First-principles data

rev-vdW-DF2 run on reaction HfCpCl* → Hf(Cp)* + Cl* on Si-terminated HfSi(210) (axes b < c < a) finished: Hf-Cl distance in the transition state (breaking bond) = 3.47 Å, magnitude of the transition state's imaginary frequency (rigid slab) = 57 cm-1, net Bader charge on the adsorbate in the transition state = 0.01 e, zero-point correction to the forward barrier = -0.01 eV